Computed values

* Hg2GeSe4 (#82), Li dopant on a Hg site (Li_Hg) (site 2 of 2), on 1 of 10 sublattice sites: HSE06 theoretical widest gap near the Fermi level 1.388 eV, theoretical gap between filled and empty levels 0.000 eV [experiment: undoped Hg2GeSe4 (low-temperature tetragonal, I-4): band gap = 1.17 eV]
* Hf7C3 (#166), neutral Hf vacancy (V_Hf) (site 2 of 4), 30-atom supercell: PBEsol density of states within about 0.4 eV of the Fermi level 0.667 states/eV per atom
* B2 RuSi, Pb dopant on a Si site (Pb_Si), on 1 of 16 sublattice sites: LDA density of states within about 0.4 eV of the Fermi level 0.207 states/eV per atom
* Y6RhIn2 (#189), neutral Y vacancy (V_Y) (13-fold site), 27-atom supercell: PBEsol density of states within about 0.4 eV of the Fermi level 1.258 states/eV per atom
* D022 TaAl3 (I4/mmm), Mg substituting for Al (site 1 of 2), 1 in 27: PET-MAD-S 1.6 (machine-learned potential) substitution energy 0.88 eV
* CaPdAgSi2(100) (#119), 6.3-Å-thick slab: r²SCAN+D3(BJ) surface energy 1.46 J/m2
* BaPt2Zn4, film with its surfaces parallel to the (100) planes, ca. 8 Å thick, in the ordered crystal's own setting: PBEsol work function 3.94 eV
* Nb6VPd(100) (#139), 6.9-Å-thick slab: r²SCAN+SOC theoretical band gap 0.00 eV
* MgCdHg2Te4 (#111), Ga dopant on a Cd site (Ga_Cd), on 1 of 4 sublattice sites: r²SCAN substitution energy 1.13 eV
* CsVO3 (#57): HSE06 theoretical band gap 4.61 eV [experiment: optical gap = 3.37 eV (powder, indirect transition, Tauc plot)]
* C14 Laves phase Na2Ba (#194), neutral Na vacancy (V_Na) (site 1 of 2), 36-atom cell, Ba-rich growth conditions: PET-OMAD-S (machine-learned potential) formation energy 0.47 eV
* Co2Ag(10-11) (#164), 6.7-Å-thick slab: EAM (force field) surface energy 1.37 J/m2
* K3Sb2 (#15): r²SCAN+SOC density of states within about 0.4 eV of the Fermi level 0.648 states/eV per atom
* rocksalt ScS, O dopant on a S site (O_S), on 1 of 16 sublattice sites: HSE06 substitution energy -0.71 eV
* Ta4Nb5(10-10) (#164), 16.1-Å-thick slab: HSE06 work function 3.80 eV
* Sr2Ni3RuGe4 (C222): r²SCAN volume 18.2 Å³/atom
* TiCuAl (P-6m2), (11-20) surface, 4.2 Å film: LDA work function 4.55 eV
* In2GaP2Sb (Cm): SevenNet-l3i5 (machine-learned potential) bulk modulus 53 GPa
* ZrV2O7 (Pa-3), Ga substituting for Zr, 1 in 4: N12-SX net spin moment of the cell 1 μB, largest spin moment on one atom 0.106 μB
* U2Ni3Al (P63/mmc), (10-10) surface, 4.5 Å film: PBEsol mean distance to the nearest neighbour 2.484 Å, distance between the film's outermost nuclei 2.914 Å, shortest distance between two atoms 2.400 Å
* BaCu4As2(10-10) (#166), 6.0-Å-thick slab: HSE06 work function 3.45 eV
* RuCoAl(001) (#63), 8.5-Å-thick slab: LDA work function 4.90 eV
* InAlTe3(010) (#14), 4.1-Å-thick slab: HSE12+SOC theoretical smallest direct gap 2.684 eV
* Hf8CN7 (#10), neutral N vacancy (V_N) (site 4 of 5), 32-atom supercell: r²SCAN+D3(BJ)+SOC density of states within about 0.4 eV of the Fermi level 0.241 states/eV per atom